According to r2SCAN, the point defect O_i in Gd3 O24 Y13 [P1, No. 1] has a binding energy (BE) of one additional O atom of -0.71 eV, a relaxation volume of one O interstitial of 7.5 Å3 and an O-induced change in net cell magnetic moment (one atom added) of 0.00 Bohr magnetons.
According to r2SCAN+rVV10, H1 O7 P2 Tl1 [P21/c, No. 14] has an E_form of -1.83 eV per atom.
At the r2SCANh level, Al16 Nb1 O40 Ti7 [Fmm2, No. 42] shows a ρ of 3.84 g cm⁻³ and an energy relative to the most stable decomposition products of 39 meV/atom.
At the r2SCAN level, In5 Na6 Sb6 Sn1 [P31m, No. 157] shows a magnetic moment of 0.00 μB per atom.
According to r2SCAN+rVV10, AgZn2F5 [Cmcm] has a ρ of 5.50 g cm⁻³, an energy relative to the most stable decomposition products of 42 meV/atom and a cohesion energy of 3.59 eV per atom.
At the G0W0 with spin-orbit coupling level, Ga2 Ge1 Mg1 N4 [I-42m, No. 121] shows a calculated bandgap of 3.79 eV.
At the r2SCAN level, O6 Si2 Zr1 [C2/c, No. 15] shows a ρ of 3.50 g cm⁻³, an energy relative to the most stable decomposition products of 58 meV/atom and a cohesion energy of 6.79 eV per atom.
According to a hydrogen-like model (on r2SCAN's band mass), the point defect Ga_i in hawleyite (cadmium(II) sulfide) (remark: a hydrogen-like estimate) has a donor ionisation energy EC − ED calculated with HSE06 of 0.03 eV.
At the r2SCAN level, the Ir3 Zn1(21-30) surface [P63/mmc, No. 194] shows an electron work function of 4.99 eV.
According to r2SCAN, tetragonal pentatungsten trisilicide has a rigidity modulus of 136 GPa and a modulus of elasticity of 352 GPa.
At the r2SCAN+rVV10 level, P2S7 [P21/c] shows an E_form of -0.17 eV per atom.
According to r2SCAN, the Ta1 V1 W1(110) surface [I4mm, No. 107] has a surface energy of 2.85 J m⁻².
According to a calculation of effective masses (r2SCAN on HSE06's structure, without spin-orbit coupling), Li10 P2 S12 Si1 [P1, No. 1] has a DOS effective mass of electrons mde of 0.77 m0, a hole density-of-states effective mass of 9.19 m0, an average hole effective mass of 13.40 m0, a smallest splitting between the lowest and next conduction bands near the conduction band minimum of 0.37 eV, a smallest principal value of the conduction-band effective mass tensor of 0.72 m0 and an effective electron mass mn* in the direction of largest mass of 1.00 m0.
At the r2SCAN level, Cu1 Si2 Tb1 [Cmcm, No. 63] shows an E_form of -0.65 eV per atom.
According to vdW-DF-cx, Ba2 Ga1 Ni2 [R-3m, No. 166] has a ρ of 5.42 g cm⁻³, an energy relative to the most stable decomposition products of 2 meV/atom and an electronic DOS g(EF) of 0.95 per eV per atom.
At the r2SCAN level, Ni3 Pd1 [I4/mmm, No. 139] shows a V/N of 11.7 A^3/atom.